Computed values

We ran DFT (r2SCAN) on orthorhombic Eu1 Gd1 Lu1 O4 (space group Pmc21) and found that its magnetic moment is 0.00 μB/atom.
When YRuIrB2 (space group F222) is calculated with DFT (PBE), the magnetic moment is 0.00 μB/atom.
We ran DFT (r2SCAN) on cubic Fe1 Ta1 (space group Pm-3m) and found that its magnetic moment is 0.49 μB/atom.
We ran r2SCANh on orthorhombic Lu1 O8 Rb1 W2 (space group Pbcn) and found that its magnetic moment is 0.00 μB/atom.
We ran DFT (r2SCAN) on monoclinic Cr1 Cs2 Li3 Te4 (space group P21/m) and found that its magnetic moment is 0.30 μB/atom.
When rhombohedral Ir2 Pb3 Te3 (space group R-3) is calculated with r2SCAN+rVV10, the magnetic moment is 0.00 μB/atom.
We ran DFT (r2SCAN) on trigonal Ba1 Li2 P2 Sr1 (space group P-3m1) and found that its magnetic moment is 0.00 μB/atom.
When monoclinic Fe1 Li2 Lu2 O5 (space group Cm) is calculated with r2SCAN+U, the magnetic moment is 0.00 μB/atom.
When BiI3 (space group P-3m1) is calculated with DFT (PBE), the magnetic moment is 0.00 μB/atom.
When orthorhombic La1 Ni1 Pt4 (space group Cmmm) is calculated with DFT (r2SCAN), the magnetic moment is 0.17 μB/atom.
Measurements on Fe3O4 (Fd-3m) find a saturation moment per atom of 0.586 μB (approximate). When Fe3O4 (space group Imma) is calculated with r2SCANh, the magnetic moment is 0.07 μB/atom.
We ran DFT (r2SCAN) on monoclinic Cs1 P1 Pt1 (space group P21/c) and found that its magnetic moment is 0.00 μB/atom.
When orthorhombic B4 Ni3 (space group Immm) is calculated with DFT (r2SCAN), the magnetic moment is 0.07 μB/atom.
When orthorhombic thallium(I) pertechnetate (space group Pnma) is calculated with DFT (r2SCAN), the magnetic moment is 0.00 μB/atom.
When cubic Cl6 Cs2 In1 Lu1 (space group Fm-3m) is calculated with DFT (r2SCAN), the magnetic moment is 0.00 μB/atom.
When FePd2Te (space group I4/mmm) is calculated with DFT (r2SCAN), the magnetic moment is 0.00 μB/atom.